Formula, Space group, Theory, Result
BaCa7Br8F8, Pmm2, vdW-DF3-opt2, crystal density 4.11 g/cc; ΔE vs. competing phases 19 meV per atom
Ti2Nb2Hg, I4/mmm, r2SCAN+rVV10, volume 17.7 A^3/atom
Mg2Ga2Se4S, P-3m1, HSE06, calculated band gap 1.53 eV
ZrGaAl2, I4/mmm, r²SCAN, ρ(300 K) for 8 nm × 8 nm wire from r2SCAN 27.2 μΩ-cm